First-principles data

parallel-plate capacitor of wurtzite-type AlN(0001) with both Ni(001) plates grounded, 8 cation planes thick, fcc Ni strained to fit the film, abrupt single-domain model by HSE06 band edges on the r²SCAN+rVV10 line-up (remark: this method missed its lab check; the electrode is strained by up to 5.8%) -> Schottky barrier for electrons ΦBn (P away from the contact) 3.07 eV, Φn (P pointing toward the interface) 3.18 eV, Schottky barrier for holes ΦBp (P away from the contact) 2.60 eV, p-type Schottky barrier with polarisation pointing towards the interface 2.49 eV
elementary reaction cyclo[C(CH₃)(NCH₃)N(CH₃)SiH₂]_ads → cyclo[C(CH₃)(NCH₃)N(CH₃)SiH]_ads + H_ads over Ni/Si-terminated NiSi(010) (axis setting b < a < c) by r²SCAN+rVV10//rev-vdW-DF2 (remark: the same calculation in rev-vdW-DF2 missed its lab check; a bond is so stretched that an adsorbate may be little more than its pieces; no saddle, as the path falls straight to the products; the top lies below the separated reactants or products) -> energy barrier of the proposed pathway from the adsorbed reactant -0.06 eV